Calculated properties

SiCl₃I(a) → SiCl₂I(a) + Cl(a) on CoSi(100)-Co/Si | rev-vdW-DF2 (remark: this method missed its lab check; DFT didn't follow the whole path) | activation barrier from the adsorbed reactant: 0.19 eV | energy of the transition state relative to the gas-phase reactant: -0.83 eV
surface reaction Rh(CH₂CHCH₂)(CO)₂_ads → Rh(CO)₂_ads + CH₂CHCH₂_ads over Rh(111) | optB88-vdW//rev-vdW-DF2 (remark: the same calculation in rev-vdW-DF2 missed its lab check; DFT didn't follow the whole path) | activation barrier from the adsorbed reactant: 0.61 eV | energy of the transition state relative to the gas-phase reactant: -2.64 eV
HCO(ads) → CO(ads) + H(ads) on C54-TiSi₂(131) (Si/Ti termination, a < b < c) | RPBE//rev-vdW-DF2 | activation barrier from the adsorbed reactant: 0.65 eV
reaction RuO(tmm)* → Ru(tmm)* + O* on Ru(10-11), tmm: trimethylenemethane | rev-vdW-DF2 (remark: this method missed its lab check) | activation barrier from the adsorbed reactant: 0.54 eV
the reaction cyclo[CCCHCHCH]* → CHCHCHCC* on Al-terminated RuAl(100) precovered with 5.6 Cl per nm², 1.07 nm² cell | r²SCAN+rVV10//rev-vdW-DF2 (remark: the same calculation in rev-vdW-DF2 missed its lab check on clean surfaces' barriers; the layer rearranges into a higher form than its reference, and a lower one may exist; the search may have missed a lower arrangement of the layer) | activation barrier from the adsorbed reactant: 1.84 eV
loss of one H from AlH₂(N(CH₃)₃)* to form AlH(N(CH₃)₃)* and H* on cobalt (0001) | RPBE//rev-vdW-DF2 | activation barrier from the adsorbed reactant: 0.06 eV
the reaction Mo(PhEt)* → Mo* + PhEt* on Mo(110), PhEt: ethylbenzene | optB88-vdW//rev-vdW-DF2 (remark: the same calculation in rev-vdW-DF2 missed its lab check) | activation barrier from the adsorbed reactant: 0.38 eV
Ta(CH₃)₄Cl(ads) → Ta(CH₃)₃Cl(ads) + CH₃(ads) on Al₃Ta(110) with Al termination | rev-vdW-DF2 (remark: this method missed its lab check; the barrier may be too low, as DFT didn't follow the whole path) | activation barrier from the adsorbed reactant: 0.05 eV
CH₃NC(CH₃)NCH₂(a) → CH₃NC(CH₃)NCH(a) + H(a) on RhAl(110)-Al/Rh | rev-vdW-DF2 (remark: this method missed its lab check) | activation barrier from the adsorbed reactant: 0.71 eV | energy of the transition state relative to the gas-phase reactant: -1.89 eV
SiO_ads → O_ads + Si_ads on NiAl(110), Al/Ni-terminated | rev-vdW-DF2 (remark: this method missed its lab check) | activation barrier from the adsorbed reactant: 0.55 eV | energy of the transition state relative to the gas-phase reactant: -1.69 eV
reaction AlCpCl2* → AlCl2* + (Cp)* on Al-terminated Al3Ti(110) | optB88-vdW//rev-vdW-DF2 (remark: the same calculation in rev-vdW-DF2 missed its lab check; the saddle has no imaginary mode on a rigid slab) | activation barrier from the adsorbed reactant: 0.53 eV | energy of the transition state relative to the gas-phase reactant: -1.65 eV
cleavage of adsorbed SiClN(C(CH₃)(NCH₃))(CH₃) into surface-bound N,N'-dimethylacetamidinate and SiCl on the silicon-terminated (011) face of MnP-type RhSi (axes chosen so that b < a < c), Me-amd: N,N'-dimethylacetamidinate | r²SCAN+rVV10//rev-vdW-DF2 (remark: the same calculation in rev-vdW-DF2 missed its lab check) | activation barrier from the adsorbed reactant: 0.80 eV
CH₃C(O)CHCCH₂(a) → CH₃CCHCCH₂(a) + O(a) on Al₃Sc(111)-Al/Sc | RPBE//rev-vdW-DF2 | activation barrier from the adsorbed reactant: 0.74 eV | energy of the transition state relative to the gas-phase reactant: -1.03 eV
SiH₂F* → SiHF* + H* on the Si-terminated TaSi₂(10-12) surface | r²SCAN+rVV10//rev-vdW-DF2 (remark: the same calculation in rev-vdW-DF2 missed its lab check; the surface itself rearranges) | activation barrier from the adsorbed reactant: 0.25 eV
the reaction C6H6* → cyclo[CCHCHCHCHCH]* + H* on Si-terminated tetragonal MoSi2(112) precovered with 16.9 Si per nm², 1.24 nm² cell | optB88-vdW//rev-vdW-DF2 (remark: the same calculation in rev-vdW-DF2 missed its lab check on clean surfaces' barriers; the surface itself rearranges; the layer rearranges into a lower form than its reference; the layer has a lower arrangement that the search missed; counts from the reactant's rearranged layer; the top may be too high, as its layer is in a higher form than the reactant's) | activation barrier from the adsorbed reactant: 1.57 eV | reverse activation barrier from the separately adsorbed products: 2.36 eV
surface reaction CH₃C(CH)CH_ads → CH₃CCH_ads + CH_ads over W(110) | rev-vdW-DF2 (remark: this method missed its lab check) | activation barrier from the adsorbed reactant: 0.15 eV
bond scission in adsorbed SiH₂N(CH₃)₂ yielding SiHN(CH₃)₂* + H* on the Ni/Si termination of NiSi(010) (Miller indices for b < a < c) | r²SCAN+rVV10//rev-vdW-DF2 (remark: the same calculation in rev-vdW-DF2 missed its lab check) | activation barrier from the adsorbed reactant: 0.17 eV
dissociation of adsorbed Ta(HBr)(NH)Br₂ to adsorbed Ta(NH)Br₂ and HBr on N-terminated ε-TaN(10-11) | optB88-vdW//rev-vdW-DF2 (remark: the same calculation in rev-vdW-DF2 missed its lab check) | activation barrier from the adsorbed reactant: 0.38 eV
reaction Ir(cod)(Cp)* → Ir(cyclo[CCH2CH2CHCHCH2CH2CH])(Cp)* + H* on Ir(211), cod: 1,5-cyclooctadiene | rev-vdW-DF2 (remark: this method missed its lab check) | activation barrier from the adsorbed reactant: 0.34 eV | energy of the transition state relative to the gas-phase reactant: -1.84 eV
the reaction cyclo[C(CH2CH3)CH2CH2CH2CH]* → cyclo[C(CH2CH3)CH2CH2CHCH]* + H* on Si-terminated CoSi2(111) | r²SCAN+rVV10//rev-vdW-DF2 (remark: the same calculation in rev-vdW-DF2 missed its lab check) | activation barrier from the adsorbed reactant: 0.78 eV | energy of the transition state relative to the gas-phase reactant: 0.03 eV
reaction SiCl* → Cl* + Si* on Ru/Si-terminated CsCl-type RuSi(110) | r²SCAN+rVV10//rev-vdW-DF2 (remark: the same calculation in rev-vdW-DF2 missed its lab check) | activation barrier from the adsorbed reactant: 0.99 eV
dissociation of adsorbed TiNF₂ into adsorbed TiF₂ and adsorbed N on the N/Ti-terminated (100) surface of TiN | RPBE//rev-vdW-DF2 | activation barrier from the adsorbed reactant: 2.88 eV
reaction Sc(acac)* → Sc* + acac* on Sc/Si-terminated ScSi(010) (axes c < a < b), acac: acetylacetonate | optB88-vdW//rev-vdW-DF2 (remark: the same calculation in rev-vdW-DF2 missed its lab check; the program warned about an electronic state) | activation barrier from the adsorbed reactant: 2.45 eV
reaction Ni(iPr-dad)* → Ni* + iPr-dad* on Si-terminated NiSi2(111), iPr-dad: 1,4-diisopropyl-1,4-diazabutadiene | optB88-vdW//rev-vdW-DF2 (remark: the same calculation in rev-vdW-DF2 missed its lab check; the saddle has no imaginary mode on a rigid slab; the barrier may be too low, as DFT didn't follow the whole path) | activation barrier from the adsorbed reactant: 0.61 eV